compound & space group & system & functional & remark & result \\
\hline
Ga1 In1 O4 Zn1 & No. 10 & tin at the indium position complexed with a missing zinc atom, Ga and Zn ordered in rows, charge 0, spin 1/2, on the In site with 6 O at a mean 2.19 Å, about C1 symmetry, nucleus: In with 6 O at 2.13 to 2.24 Å, 3.3 Å from the atom with the most spin & DD-PBE0 on HSE06 geometries & this charge is never the stable one & quadrupole coupling eQVzz/h of ¹¹⁵In 203 MHz; net spin on the atom (in its Voronoi cell) -0.001 electrons \\
Si2 W1 & No. 139 & molybdenum diffusion via vacancies, on W's site, paired with a vacancy of W & r²SCAN & not checked against measurements; a structure wasn't relaxed in its final electronic state; an upper bound; activation energies built on it missed their lab check & migration barrier (within the (001) plane) 7.20 eV; upper bound on the migration barrier (in all three dimensions) 9.84 eV; top of the highest hop in which the guest moves (above the lowest guest-vacancy pair) 7.04 eV \\
additional beryllium atom in the amorphous Al$_{2}$O$_{3}$ matrix & - & charge +2, Fermi level at mid-gap, mean over cells' lowest sites & DD-PBE0 on r2SCAN geometries & not checked against measurements; a learned potential made the glass; the glass settled further in some cells & solution energy (against a free Be atom) -6.73 eV \\
amorphous gallium zinc oxide with an atomic Ga:Zn ratio of 1:1 & - & Ga atom (neighbours O at 1.82, 1.83, 1.88 and 1.88 Å; nearest metal Ga at 3.01 Å; 4.22 Å from the defect) at an O vacancy (charge +1; the missing O was bonded to 2 Ga and 2 Zn; nearest metals Ga at 1.9 Å, Zn at 1.9 Å, Zn at 2.5 Å, Zn at 3.0 Å and Ga at 3.1 Å) & LAK on r2SCAN geometries & a learned potential made the glass; this form is never the stable one in HSE06 & net s spin on the atom (in its PAW sphere) 0.004 electrons; net p spin on the atom (in its PAW sphere) 0.005 electrons; net d spin on the atom (in its PAW sphere) 0.002 electrons \\
clean RuAl(110) slab & - & surface Ru atom (bonded to 6 Al and 4 Ru, and to F of the adsorbate; 0.1 Å above the adsorbate-free surface's top heavy atom) beside reacted SiMe3F (split into C2H6FSi (on Ru) and CH3 (on Ru)), coverage 1.00 per nm² & PBEsol ΔSCF on r2SCAN+rVV10 geometries & its lab check passed, but had no case like this; other products may be lower & core-level Ru 3d5/2 binding-energy shift (relative to the substrate's own line) 0.05 eV \\
bare Ge(100), with buckled dimers (p(2×2)) & - & surface Ge atom (bonded to 3 Ge, and to O of the adsorbate; 0.6 Å below the adsorbate-free surface's top heavy atom) beside intact adsorbed iPrOH, coverage 0.78 per nm² & PBEsol ΔSCF on r2SCAN+rVV10 geometries & a 3p hole stands in for the 3d one & core-level Ge 3d5/2 binding energy (from the vacuum level of the adsorbate-free surface, calibrated to one measured line) 34.24 eV; core-level Ge 3d5/2 binding-energy shift (relative to the substrate's own line) 0.42 eV \\
Al(CH3CH(CH2)CH3)3 adsorbed on Al-terminated θ-CuAl2(001) & - & - & optB88-vdW//rev-vdW-DF2 & the same calculation in rev-vdW-DF2 missed its lab check on binding energies; some starts fell apart, so it may be short-lived & harmonic free energy of adsorption at 10 Pa (200 °C) 0.00 eV; harmonic free energy of adsorption at 10 Pa (300 °C) 0.29 eV; harmonic free energy of adsorption at 10 Pa (400 °C) 0.58 eV \\
Al12 Mo1 & No. 204 & r2SCAN structure & r2SCAN + Boltzmann transport with a constant relaxation time & this method missed its lab check on Hall coefficients for a constant mean free path & ordinary weak-field Hall coefficient at 295 K (negative if electron-like) -5.24 ×10⁻¹⁰ m³/C \\
the gas-phase ion-pair formation e⁻ + SiF(OH)3 → Si(OH)3⁺ + F⁻ + e⁻ & - & - & B2GP-PLYP-D3(BJ)//ωB97X-D3(BJ) & not checked against measurements & thermochemical threshold energy at 0 K 10.30 eV \\
Ru$_{2}$Al$_{3}$(110) surface, Os$_{2}$Al$_{3}$ prototype, beneath a thin TiN film quenched from the melt & - & layer of 44 atoms per nm², mean of 2 samples, 155 Å² surface cell & PBEsol + Boltzmann transport & the same calculation in r2SCAN missed its lab check on pure metals; a learned potential made the layer; so thin a layer can crystallize, which makes the result depend on the cell & diffuseness 1 - p of electron scattering (share of drift momentum lost, 0 if specular) 0.804; added resistivity times thickness per surface of a thick film (averaged over current directions) 39.80 μΩ cm nm; added resistivity times thickness per surface of a thick film (current along [1-10]) 25.18 μΩ cm nm; added resistivity times thickness per surface of a thick film (current along [001]) 54.42 μΩ cm nm \\
isolated neutral Xe–Pt atom pair & - & lowest electronic state found, relative to the separate atoms & scalar-relativistic ωB97M-V & not checked against measurements & interaction energy (0.9 Å apart) 546.2 eV; interaction energy (1 Å apart) 345.8 eV; interaction energy (1.1 Å apart) 219.6 eV \\
2×1-reconstructed Si(001) with all other surface sites terminated by H & - & reaction SnH3* + H* → SnH2* + H2(g) (elimination from an adsorbed fragment; the group's H leaves with the other site's H) at the two atoms of one dimer (Ge-SnH3 and Ge-H), 2.36 nm² cell & HSE06-D3(BJ)//r2SCAN+rVV10 with a ωB97M-V cluster correction & not checked against measurements; the path's product lies well above the lowest & reverse barrier (from the adsorbed products) 0.16 eV; overall barrier (largest rise from any state to a later one, desorption included) 1.90 eV \\
4H-SiC & - & aluminum at the silicon position complexed with a fluorine interstitial defect, 4H polytype, charge 0, Cs symmetry, local vibrational mode: the highest of 4, mainly a stretch of C-F & r²SCAN & may lie within the host's longitudinal optical band & harmonic wavenumber 977 cm-1 \\
GaF$_{3}$(01-12) at its fivefold site & - & reaction Ga* + 3 F* + Sn(acac)2(g) → Ga vacancy + GaF2(acac)(g) + SnF(acac)(g) at a top Ga atom (originally bonded to 5 F), 2.01 nm² cell & RPBE//r2SCAN+rVV10 & r2SCAN+rVV10 missed its lab check on which materials etch & overall reaction energy per atom removed 0.98 eV \\
otherwise hydrogen-covered GaN(0001) surface & - & reaction In(CH3)3(g) + NH2* → NH(In(CH3)2)* + CH4(g) (exchange with a surface group; the two bonds swap partners) at a surface Ga atom, H on three top atoms in four, a neighbouring Ga bears H, 1.05 nm² cell & RPBE//r2SCAN+rVV10 & not checked against measurements; a higher saddle may lie on the way; the saddle covers only a later part of the step; the surface rearranged as it relaxed & activation barrier (from an intermediate) 1.78 eV; transition-state energy (relative to the separated reactants) 0.66 eV; reverse barrier (from an intermediate) 0.34 eV; overall barrier (largest rise from any state to a later one, desorption included) 1.78 eV \\
Sc3Cu4Si4 & Immm & r2SCAN structure, axes a < b < c & HSE06 + Boltzmann transport with a constant relaxation time & the same calculation in r2SCAN missed its lab check on Hall coefficients for a constant mean free path; a component's sign depends on the scattering that is assumed; so anisotropic that a polycrystal's value can lie far from the mean & ordinary weak-field Hall coefficient at 295 K (negative if electron-like) (field along a) 5.55 ×10⁻¹⁰ m³/C; ordinary weak-field Hall coefficient at 295 K (negative if electron-like) (field along b) -0.914 ×10⁻¹⁰ m³/C; ordinary weak-field Hall coefficient at 295 K (negative if electron-like) (field along c) 10.0 ×10⁻¹⁰ m³/C; ordinary weak-field Hall coefficient at 295 K (negative if electron-like) (averaged over directions) 4.88 ×10⁻¹⁰ m³/C \\